Calculated properties

| Crystal | Space group | Functional | Result |
|---|---|---|---|
| YAgNiF6 | P-31c | r2SCAN+U | largest spin moment within a sphere 1.75 μB |
| ScAg4In | F-43m | r²SCAN | electrons per atom (filled shells, In 5p) 2.9; band centre from the Fermi level (filled shells, In 5p) -2.42 eV |
| RuTa3S6 | P6_322 | r²SCAN | resistivity times mean free path along worst axis 53.8 ×10⁻¹⁶ Ω m² |
| C13H21Cl2FN2Pd | P-1 | r2SCAN+rVV10 | energy above hull 225 meV/atom; cohesive energy 4.34 eV/atom; density 1.78 g/cm³ |
| Sr3Pt7Ag2 | R-3m | r²SCAN | states at Fermi level with spin-orbit coupling 0.52 per eV per atom |
| Pt6Zn5In | Immm | r²SCAN | interband ε2 (0.5 eV) 46; interband ε2 (0.75 eV) 19; interband ε2 (1 eV) 14; interband ε2 (1.25 eV) 16; interband ε2 (1.5 eV) 14; interband ε2 (2 eV) 13 |
| Sr5V3O13 | P6_3/m | r²SCAN | electron density of states mass 10 m_e; effective density of conduction states at 300 K 8.3e+20 per cm³; distance to the next conduction band of its spin 2.38 eV; hole mass 13 m_e; hole density of states mass 16 m_e; effective density of valence states at 300 K 1.6e+21 per cm³ |
| BiSb4S8 | F-43m | r2SCAN+rVV10 | interband ε2 (3 eV) 6.9; interband ε2 (5 eV) 13 |